## cubic Ti6Sn2O (Fm-3m)
HSE06 results
density of states N(E) averaged over approximately EF ± 0.2 eV: 1.041 states/eV per atom

## tetragonal MgScAu2 (P4/mmm)
rSCAN results
density of states N(E) averaged over approximately EF ± 0.2 eV: 0.443 states/eV per atom
mean Fermi velocity ⟨vF⟩: 7.857 10⁵ m/s